With r2SCAN meta-GGA, we obtain for rhombohedral NaPuS2 (R-3m, #166) a nearest-neighbour Pu–S distance of 2.81 angstrom and a nearest-neighbour Na–S distance of 2.95 angstrom.

Calculations on monoclinic Ba2ScWO6 (C2/m, #12) with r2SCAN+U yield a nearest-neighbour W–O distance of 1.91 angstrom, a nearest-neighbour Sc–O distance of 2.01 angstrom and a nearest-neighbour Ba–O distance of 2.78 angstrom.

Calculations on cubic YScCoRu (F-43m, #216) with r2SCAN meta-GGA yield a nearest-neighbour Sc–Co distance of 2.85 angstrom, a nearest-neighbour Y–Co distance of 2.85 angstrom and a nearest-neighbour Y–Ru distance of 2.85 angstrom.

With r2SCAN meta-GGA, we obtain for tetragonal V2WRh9 (P4/mmm, #123) a nearest-neighbour V–Rh distance of 2.65 angstrom, a closest Rh–Rh contact distance of 2.67 angstrom and a nearest-neighbour W–Rh distance of 2.68 angstrom.

Calculations on rhombohedral NaMn2Te4 (R-3m, #166) with r2SCAN+rVV10 yield a nearest-neighbour Mn–Te distance of 2.77 angstrom and a nearest-neighbour Na–Te distance of 3.18 angstrom.

Calculations on triclinic AuGaSn (P-1, #2) with r2SCAN meta-GGA yield a closest Ga–Ga contact distance of 2.54 angstrom, a nearest-neighbour Au–Ga distance of 2.62 angstrom and a nearest-neighbour Au–Sn distance of 2.81 angstrom.

With r2SCAN meta-GGA, we obtain for tetragonal Hf2MnZn (P4/mmm, #123) a nearest-neighbour Hf–Mn distance of 2.72 angstrom and a nearest-neighbour Hf–Zn distance of 2.86 angstrom.

Calculations on hexagonal Sr5Mg19Ge12 (P-62m, #189) with r2SCAN meta-GGA yield a nearest-neighbour Mg–Ge distance of 2.55 angstrom and a nearest-neighbour Sr–Ge distance of 3.37 angstrom.

With r2SCAN meta-GGA, we obtain for orthorhombic HfNiPd (Amm2, #38) a nearest-neighbour Hf–Pd distance of 2.64 angstrom and a nearest-neighbour Hf–Ni distance of 2.68 angstrom.

Calculations on tetragonal RaCu2O4 (I4_1/a, #88) with r2SCAN meta-GGA yield a nearest-neighbour Cu–O distance of 1.84 angstrom and a nearest-neighbour Ra–O distance of 2.77 angstrom.

Calculations on orthorhombic YAuGa4 (Cmcm, #63) with r2SCAN meta-GGA yield a nearest-neighbour Au–Ga distance of 2.55 angstrom, a closest Ga–Ga contact distance of 2.72 angstrom and a nearest-neighbour Y–Ga distance of 2.82 angstrom.

Calculations on hexagonal Hf3Zr3FeGa2 (P-62m, #189) with r2SCAN meta-GGA yield a nearest-neighbour Hf–Fe distance of 2.56 angstrom and a nearest-neighbour Zr–Ga distance of 2.91 angstrom.

Calculations on monoclinic C15H7NO3 (P2_1, #4) with r2SCAN+rVV10 yield a nearest-neighbour H–N distance of 1.03 angstrom, a nearest-neighbour C–H distance of 1.08 angstrom, a nearest-neighbour C–O distance of 1.21 angstrom and a closest C–C contact distance of 1.36 angstrom.

Calculations on orthorhombic MnScSn2Te5 (Cmc2_1, #36) with r2SCAN+rVV10 yield a nearest-neighbour Mn–Te distance of 2.64 angstrom, a nearest-neighbour Sc–Te distance of 2.89 angstrom and a nearest-neighbour Sn–Te distance of 2.89 angstrom.

Calculations on orthorhombic BaSr2Ge (Cmcm, #63) with r2SCAN meta-GGA yield a nearest-neighbour Sr–Ge distance of 3.30 angstrom and a nearest-neighbour Ba–Ge distance of 3.51 angstrom.

With r2SCAN meta-GGA, we obtain for tetragonal Hf2TiNi4Sb4 (I-42m, #121) a nearest-neighbour Ti–Ni distance of 2.49 angstrom, a nearest-neighbour Ni–Sb distance of 2.57 angstrom and a nearest-neighbour Hf–Ni distance of 2.58 angstrom.

With r2SCAN+rVV10, we obtain for C12H19NOZn (P-1) a nearest-neighbour H–C distance of 1.08 angstrom, a nearest-neighbour N–C distance of 1.35 angstrom, a nearest-neighbour C–O distance of 1.41 angstrom and a nearest-neighbour Zn–C distance of 1.97 angstrom.

Calculations on orthorhombic Hf3Mn2Ga6 (Pmmn, #59) with r2SCAN meta-GGA yield a nearest-neighbour Mn–Ga distance of 2.54 angstrom, a closest Ga–Ga contact distance of 2.58 angstrom and a nearest-neighbour Hf–Ga distance of 2.73 angstrom.

Calculations on FeNiRhGa (F-43m) with r2SCAN meta-GGA yield a nearest-neighbour Fe–Ni distance of 2.54 angstrom, a nearest-neighbour Ni–Ga distance of 2.54 angstrom and a nearest-neighbour Rh–Ga distance of 2.54 angstrom.

Calculations on trigonal Cs3Sr(BO3)2 (P-3m1, #164) with r2SCAN meta-GGA yield a nearest-neighbour B–O distance of 1.38 angstrom, a nearest-neighbour Sr–O distance of 2.54 angstrom and a nearest-neighbour Cs–O distance of 3.05 angstrom.

With r2SCAN+rVV10, we obtain for triclinic C12H11ClN4O2 (P-1, #2) a nearest-neighbour C–H distance of 1.08 angstrom, a nearest-neighbour C–O distance of 1.21 angstrom, a nearest-neighbour C–N distance of 1.29 angstrom, a closest N–N contact distance of 1.36 angstrom, a closest C–C contact distance of 1.38 angstrom and a nearest-neighbour C–Cl distance of 1.74 angstrom.

With r2SCAN meta-GGA, we obtain for monoclinic La5Ni2Cu5 (C2/m, #12) a nearest-neighbour Ni–Cu distance of 2.44 angstrom, a closest Cu–Cu contact distance of 2.75 angstrom, a nearest-neighbour La–Cu distance of 2.95 angstrom and a nearest-neighbour La–Ni distance of 2.99 angstrom.

With r2SCAN+rVV10, we obtain for C12H8Cl2N2Pb (C2/c) a nearest-neighbour H–C distance of 1.08 angstrom, a nearest-neighbour N–C distance of 1.33 angstrom, a closest C–C contact distance of 1.36 angstrom, a nearest-neighbour N–Pb distance of 2.52 angstrom and a nearest-neighbour H–Cl distance of 2.57 angstrom.

Calculations on Au4In2Bi (C2/c) with r2SCAN meta-GGA yield a closest Au–Au contact distance of 2.80 angstrom, a nearest-neighbour Au–In distance of 2.81 angstrom and a nearest-neighbour Au–Bi distance of 2.99 angstrom.